Calculated properties

Calculations on hexagonal ordered Mo0.5W0.5Pt2 in No. 191 with PET-OMat-S (machine-learned potential) yield a ΔH_mix relative to MoPt2 (P6/mmm) and WPt2 (P6/mmm) of -1.050 meV atom⁻¹.